Computed values

Formula  Space group  Case  Method  Remark  Substitution energy E_sub [eV]
SnPtS2Se2  Pm  In substituting for Sn, 1 in 4  PBE+D3(BJ)  -  0.3
hexagonal WC  P-6m2  Cl substituting for C, 1 in 18  DFT (PBEsol)  -  3.3
C54 titanium disilicide  Fddd  Mo_{Ti} defect, 1 in 12  DFT (PBE)  doubtful: it includes the strain energy of another functional's geometry  0.3
antimonselite (antimony triselenide)  -  I_{Se} defect (3-fold site), 1 in 24  DFT-LDA  doubtful: it includes the strain energy of another functional's geometry  0.0
Hf₂O₉Sr₃Ta  P4/mmm  N_{O} defect (site 2 of 4), 1 in 18  r2SCAN meta-GGA  -  2.2
ordered W₀.₇₅Mo₀.₂₅Si₂  Pmmm  Al_{Si} defect (next to 1 Mo, 5 Si and 4 W), 1 in 16  DFT (PBE)  -  0.1
NiCuAl3  P-3m1  Li substituting for Cu, 1 in 6  PET-OMat-S (machine-learned potential)  -  0.7
NbNiSi  F-43m  Ti_{Nb} defect, 1 in 8  DFT (PBE)  -  -1.3
AlNiY  P31m  Cu_{Ni} defect (9-fold site), 1 in 9  rSCAN  doubtful: it includes the strain energy of another functional's geometry  0.3
3C-silicon carbide  -  Sb_{Si} defect, 1 in 27  DFT (PBEsol)  doubtful  3.8
C₂Hf₅N₃  C2/m  B_{N} defect (site 2 of 2), 1 in 9  DFT (PBE)  -  2.4
A15 SnZr₃  -  Y_{Zr} defect, 1 in 24  DFT (PBEsol)  -  0.3
MoCoSi  F-43m  Pb substituting for Mo, 1 in 8  optB86b-vdW  doubtful: it includes the strain energy of another functional's geometry  0.6
SSeSn  P3m1  Cl_{S} defect (site 2 of 3), 1 in 12  PBE+D3(BJ)  -  -0.4
Ti3CN2  P-3m1  O substituting for N, 1 in 8  DFT-LDA  doubtful: it includes the strain energy of another functional's geometry  -1.8
zinc-blende ZnO  -  Y_{Zn} defect, 1 in 16  DFT (PBEsol)  -  -3.6
CGeSi₂  P6₃mc  N_{C} defect, 1 in 8  DFT (PBEsol)  doubtful  -0.3
ordered InSe₀.₅S₀.₅  Pm  Sb_{S} defect (site 2 of 2), 1 in 8  PET-OMat-S+D3(BJ) (machine-learned potential)  -  1.9
As₂In₃Sb  Pm  Se_{Sb} defect (site 1 of 2), 1 in 4  PET-OMAD-S (machine-learned potential)  -  -0.8
Ba₂LaNbO₆  C2/m  Cl_{O} defect (3-fold site), 1 in 18  DFT-LDA  doubtful: it includes the strain energy of another functional's geometry  3.4
Sn3GeO8  Immm  Ga substituting for Sn (site 2 of 2), 1 in 6  revPBE+D3(BJ)  doubtful: it includes the strain energy of another functional's geometry  1.2
half-Heusler RuSbTa  -  Ir_{Ru} defect, 1 in 8  DFT (PBE)  doubtful: it includes the strain energy of another functional's geometry  0.3
ordered Cd₀.₂Hg₀.₈Te  F222  Cu_{Hg} defect (site 1 of 2), 1 in 12  r2SCAN+rVV10  doubtful: it includes the strain energy of another functional's geometry  0.5
Ca₂Mg₃Si  R-3m  Sb_{Si} defect, 1 in 4  r2SCAN meta-GGA  doubtful: it includes the strain energy of another functional's geometry  -1.3